Computed values

B1 PbS, O at the S position (O_S); DD-RSH-CAM; nearest-neighbour O–Pb distance, charge state 0: 2.27 Å; off-center displacement of O (charge state 0): 0.82 Å